{"formula": "ordered Mg0.5Cd0.5S(11-20)", "sg": "P3m1", "case": "8.2 Å slab", "xc": "hybrid DFT (HSE06)", "electron affinity [eV]": 3.53}